Computed values

Au5W3 (#229)
functional: optB88-vdW
formation energy: 0.72 eV/atom

ordered MoAs1.5P0.5 (#8)
functional: PET-MAD-S 1.6 (machine-learned potential)
formation energy: -0.35 eV/atom

Ge3CSi12 (#119)
functional: DFT (PBEsol)
formation energy: 0.13 eV/atom

BiSbSeTe2 (#160), two-dimensional structure, 1-layer slab
functional: PBE+D3(BJ)
formation energy: -0.13 eV/atom